Simulation summary

| compound | case | functional | shortest N-H···N hydrogen bond length, from surface H to acceptor N [Å] | largest change in C–N bond distance upon adsorption [Å] |
|---|---|---|---|---|
| HNMe2 adsorbed on GaN(10-10), with one F on each top Ga and one H on each top N | molecular adsorption, coverage 1.01 nm⁻² | r2SCAN+rVV10 | 1.62 | 0.012 |